First-principles data

r2SCAN+rVV10 predicts that the etch step (*O)3SiF + HF(g) + H2O(g) → (*O)2SiF2 + *OH + H2O(g) (HF breaking the Si-O back bond, with H2O as the proton's relay; biaxially strained by +4%) on OH-terminated α-cristobalite SiO2(101) (4.9 single silanols/nm²) (cell area 1.76 nm²) has a Bader atomic charge of the reacting silicon atom in the transition-state structure of 3.38 e and a Bader atomic charge of the reacting fluorine atom in the transition-state structure of -0.85 e. r2SCAN+rVV10 gives the reaction [C2H6N]* + HfCp(OMe)3 → OMe* + [C2H6N]Hf(C5H5)(OMe)2 (HfCp(OMe)3 = (cyclopentadienyl)trimethoxohafnium) at a full inhibitor layer of bis(dimethylamino)dimethylsilane (bound by SiMe2(NMe2)2 → SiC4H12N* + C2H6N*; 1.3 per nm²) on clean W(110) (supercell area of 1.48 nm²) (remark: not checked against measurements) a reaction energy to the fully separated products, referenced to the separated reactants of 0.23 eV. rev-vdW-DF2 predicts that Ti(N(CH3)2)2Cp adsorbed on N/Ti-terminated TiN(100) has a Bader net charge Q_ads of -0.21 e, an adsorption-induced work function change at a coverage of one adsorbate per 1.34 nm² of -0.35 eV and a harmonic ν_max of the adsorbate of 3178 cm-1. r2SCAN+rVV10 on rescaled rev-vdW-DF2 geometries gives Mo_Pt in PtSi(011) (Si-terminated, site depth 4.0 Å) (crystal axes b, a, c in order of increasing length) (remark: the same calculation in rev-vdW-DF2 missed its lab check on pure metals) an E_f(Mo_Pt) with respect to solid Mo and Pt of 0.94 eV. r2SCAN+rVV10 predicts that rs-Al0.67Sc0.33N doped with 12.5 cat.% Ca and compensated by V_N on 4.17% of the N sites (fully relaxed, single Al26Sc16Ca6N46 SQS) has an effective coordination number (ECN) of N of 5.0 and a mean bond length at N sites of 2.093 angstrom. a mean-field microkinetic model on rev-vdW-DF2 (worse than guessing on published processes) predicts that thermal (plasma-free) ALD of Mo on Mo(110), MoBr4 + (CH3)3CNH2 chemistry (doses: 10 Pa for 2 s then 100 Pa for 10 s, with 5 s purges) (remark: this model missed its lab check; no growth of Mo; that may be false, as this functional puts deposition too far uphill) has a net Mo GPC at 200 °C of 0.00 atoms/nm², a net Mo GPC at 300 °C of 0.00 atoms/nm² and a net Mo GPC at 400 °C of 0.053 atoms/nm². ωB97M-V//r2SCAN+rVV10 predicts that the reaction HfCl* + 3 F* → Hf vacancy + HfF3Cl(g) at a top Hf atom (originally bonded to 6 F) on amorphous HfOF2 (cell area 1.39 nm²) (remark: not checked against measurements; one site of one small amorphous model) has an etch product desorption energy of 2.99 eV. RPBE//r2SCAN+rVV10 predicts that the etch step *PtCl2 + *Cl → PtCl3(g) (the Pt is an adatom, and takes Cl from the terrace) on Pt(111) with 3.7 Cl per nm² on its terrace (1.07 nm² cell) (remark: not checked against measurements; its electronic state is in doubt; the open-shell product is less sure) has an energy change of reaction through to fully separated products of 1.70 eV, an E_des(product) of 2.15 eV and an E_des of the product from its lowest-energy adsorbed state found of 2.23 eV. rev-vdW-DF2 gives the (10-11) surface plane of Pd2Si (palladium silicide) (P-62m, #189) (outer planes as cut: Pd/Pd/Pd/Pd at depths of 0.0/0.3/0.6/1.1 Å) (remark: not checked against measurements) a work function of 4.9 eV. In the lab, Pd2Si (P-62m) shows a work function of 5.1 eV. r2SCAN+rVV10//rev-vdW-DF2 gives the reaction HCHO* → CH2* + O* on Sc/Si-terminated ScSi(010) (axes c < a < b) (remark: not checked against measurements; the program warned about an electronic state) a reaction energy at infinite separation of the adsorbed species of -0.65 eV. r²SCAN predicts that a freestanding 1.75-nm-thick (0001)-oriented thin film of MoP (molybdenum phosphide) (P-6m2, #187) (thickness 11 atomic layers, two Mo-terminated surfaces, plus an ordered top-side H adlayer, areal density 5.5 at./nm², T = 300 K, I ∥ [11-20]) (remark: not checked against measurements) has a conductance per unit width in the ballistic limit of 11.9 G₀/nm, a G_ballistic/A of 0.527 ×10¹⁵ S/m², a ratio of ballistic conductance per cross-sectional area to that of the bulk of 0.879, a fraction of bulk conductivity at the same constant scattering time of 0.519 and a ballistic conductance normalized to the clean-film value in the same crystallographic direction of 0.952. r2SCAN+rVV10 gives a free-standing Hf0.5Zr0.5O2 slab (parent phase: tetragonal P42/nmc, orientation: (112), cation layers: 8) (indexed with a = 3.6 Å, b = 3.6 Å, c = 5.2 Å, Hf and Zr on alternating planes, each surface with 1 added O in peroxide form per 37 Å²) (remark: the same calculation in HSE06 missed its lab check; the k-mesh can miss a band edge) an ionisation energy from the bulk band edge (mean of both faces) of 7.59 eV. transition-state theory on r2SCAN+rVV10 gives triethylaluminium adsorbed on amorphous Si3N4, surface groups: 4.3 NH2/nm² + 4.3 NH/nm² (1.16 nm² slab cell, gas phase at 10 Pa) (remark: not checked against measurements; one patch of a glass that a learned potential made; the slab has a lower form) a log10 θeq of the intact molecule at 250 °C, neglecting reactions of 0.0. rev-vdW-DF2//r2SCAN+rVV10 gives the reaction Ru(EtCp)(NC4H4) → Ru(EtCp)* + NC4H4* (Ru(EtCp)(NC4H4) = (ethylcyclopentadienyl)(pyrrolyl)ruthenium) at a full inhibitor layer of (dimethylamino)trimethylsilane (bound by SiMe3(NMe2) → SiC5H14N* + ½ H2; 1.9 per nm²) on bare Ru(0001) (1.57 nm² cell) (remark: not checked against measurements; the inhibitors move aside, over an unknown barrier; the top may be a constrained point on the way into the layer) a transition-state level, with the zero of energy at the separated reactants of -0.24 eV and a transition-state destabilization by the inhibitor (positive if raised), inhibited minus uninhibited surface at their respective best sites of 2.93 eV. HSE06 (relaxed in HSE06) predicts that the molecular O2 interstitial defect in amorphous InZnO (In/Zn = 1/3) (site by a void, relaxed structure for q = 0: triplet O2, r(O–Zn) = 2.27 Å at one end, no O–metal bond at the other) (remark: a learned potential made the glass; not checked against measurements, and a related check on crystals missed; one site in one model; includes a lasting rearrangement of the glass) has an E_CBM - E(−2/0) of 0.57 eV and an E_CBM - E(−2/−1) of 0.23 eV. HSE gives a near-interface Si dangling-bond defect backed by one Si and two O in SiO2 on Si(110) (1.4 Å into the amorphous SiO2 from interface 1, total charge 0, reaction: Si-H → H in one of that atom's back bonds) (remark: one path at one site in one model; the bonds that change differ from those named; this method missed its lab check) a reaction energy, ΔE of 1.78 eV. PBE0-D3(BJ)/SMD//B3LYP-D4 predicts that the aqueous cleavage of the Si-O bond of Si(CH(CH3)2)(OH)2-OSiH3 (a cluster model of a low-k film or a silane's monolayer) by HF2⁻ (associative pathway, 3 additional explicit waters, etchant concentration 1 mol/L) (remark: this method missed its lab check) has a Gibbs energy change ΔG for forming the prereaction complex from the separated reactants at 25 °C of 11.8 kJ mol⁻¹, a free energy of the Si–F bond-forming transition state TS1 relative to the isolated reactants at 25 °C of 68.3 kJ mol⁻¹, a ΔG(INT) vs. separated reactants (adduct, 25 °C) of 56.4 kJ mol⁻¹, a Gibbs free energy of TS2 (Si–O bond cleavage with H transfer) relative to the separated reactants at 25 °C of 62.5 kJ mol⁻¹ and a relative free energy of the product complex (PC) at 25 °C, with the sum of the isolated reactants set to zero of 15.2 kJ mol⁻¹. r²SCAN predicts that an O atom (bonded to 1 In, 2 Ga and 1 Zn; 3.49 Å from the defect) at interstitial H (charge -1; as H on metal; nearest metals Zn at 1.6 Å, In at 2.0 Å, Zn at 2.5 Å, Zn at 2.5 Å and Ga at 3.0 Å) in amorphous InGaZnO4 (remark: such values missed their lab check; a learned potential made the glass; usually not the lowest form at this charge) has a ¹⁷O C_Q of -3.37 MHz and an EFG tensor asymmetry of 0.59. optB88-vdW//rev-vdW-DF2 predicts that SiHI3(ads) → SiHI2(ads) + I(ads) on NiSi(111) with mixed Ni/Si termination (remark: the same calculation in rev-vdW-DF2 missed its lab check; the saddle is mainly another motion than the bond's breaking; further bonds break past the saddle) has an activation energy from the adsorbed reactant of 0.12 eV and an apparent activation energy relative to the gas-phase reactant of -0.74 eV. one-shot HSE06 on r2SCAN+rVV10 orbitals and geometries predicts that a free-standing (100) film of 2 cation layers cut from polar orthorhombic (Pca21) ZrO2 (polar axis c, with 2 × (O replaced by 2 F) on each face per 26 Å² cell) (remark: not checked against measurements) has a surface formation energy (mean of both faces, relative to the crystal and free HF and H2O at 0 K) of -1.1 J/m², an energy with respect to the bulk monoclinic (P21/c) phase and isolated HF and H2O molecules at 0 K of -821.0 meV per cation and an energy of the uncleaved crystal above the bulk monoclinic phase (space group P21/c) of 62.4 meV per cation. PBE0-D3(BJ)//ωB97X-D3(BJ) gives dissociative electron attachment to gas-phase FeH(CO)4 yielding Fe(CO)4⁻ + H (remark: not checked against measurements) an Eth (thermochemical, 0 K) of 0.28 eV. rev-vdW-DF2 gives the surface reaction CH2C(O)O_ads → CH2_ads + CO2_ads over Co(0001) (remark: this method missed its lab check) an activation energy from the adsorbed reactant of 0.67 eV. GGA-PBEsol gives SrAg2Ge2 (I4/mmm) (remark: not checked against measurements) a λep of 0.320, a transport electron-phonon coupling constant λtr along a of 0.317, a transport electron-phonon coupling constant λtr along c of 0.295 and an Allen-Dynes logarithmic average phonon frequency of 12.1 meV. HSE06 on r2SCAN geometries predicts that an In atom (neighbours O at 2.02, 2.12, 2.25 and 2.43 Å; H at 1.80 Å; nearest metal In at 3.27 Å; 1.8 Å from the defect) at an O vacancy holding one H (charge 0; as H on metal; the missing O was bonded to 3 In and 1 Ga; nearest metals In at 2.1 Å, In at 2.4 Å, Ga at 2.6 Å, In at 3.0 Å and In at 3.0 Å) in a-InGaZnO (In:Ga:Zn = 4:1:1) (remark: a learned potential made the glass; this form is never the stable one in HSE06) has an integrated s spin density within the atom's PAW sphere of 0.005 electrons, a p spin population ρp inside the atom's PAW sphere of 0.005 electrons and a d contribution to the atomic spin moment inside the PAW sphere of 0.001 electrons.